Calculated properties

orthorhombic Sc4As3Te (Cmmm) by r2SCAN -> Wulff shape elongation 1.02, flatness of the Wulff polyhedron 1.007, area fraction of the dominant facet family in the Wulff shape 67 %, weighted surface energy of the Wulff shape 0.61 J/m2, E_f of a 5 nm nanoparticle -1.420 eV/atom, equilibrium crystal shape (ECS) sphericity Ψ 0.81
V7Si (I4/mmm) by r2SCAN -> Wulff shape elongation 1, flatness of the Wulff polyhedron 1.06, weighted surface energy of the Wulff shape 2.64 J/m2, E_f of a 5 nm nanoparticle 0.072 eV/atom, equilibrium crystal shape (ECS) sphericity Ψ 0.97, A({001})/A_total from the Wulff construction 10.3 %
tetragonal SrPd4Al8 intermetallic (I4/mmm) by r²SCAN+rVV10 -> Wulff shape elongation 1, flatness of the Wulff polyhedron 1.02, area fraction of the dominant facet family in the Wulff shape 21 %, weighted surface energy of the Wulff shape 1.53 J/m2, E_f of a 5 nm nanoparticle -0.475 eV/atom, equilibrium crystal shape (ECS) sphericity Ψ 0.97
monoclinic MoAs2O7 (P21/c) by r²SCAN+D4 -> Wulff shape elongation 1.15, flatness of the Wulff polyhedron 3.73, area fraction of the dominant facet family in the Wulff shape 64 %, weighted surface energy of the Wulff shape 0.31 J/m2, E_f of a 5 nm nanoparticle -1.550 eV/atom, equilibrium crystal shape (ECS) sphericity Ψ 0.66